crystal & space group & method & remark & formation energy per atom [eV per atom] \\
\hline
K₂NbVS₄ & P-6m2, #187 & WC & doubtful: it includes the strain energy of another functional's geometry & -1.2 \\
Ba₂AgCuTe₂F₂ & P-4m2, #115 & hybrid DFT (HSE06) & - & -2.1 \\
MgAu₂GeSe₄ & I-42m, #121 & DFT (LDA) & doubtful: it includes the strain energy of another functional's geometry & -0.3 \\
Nb2TaMo & Fm-3m & SevenNet-l3i5 (machine-learned potential) & - & -0.1 \\